## C2 Ge1 Re4 Si1 Y2 (space group Amm2)
r2SCAN+rVV10 results
remark: doubtful: it includes the strain energy of another functional's geometry
ΔE_mix vs. Cmcm YRe2SiC and Cmcm YRe2GeC: -1.127 meV atom⁻¹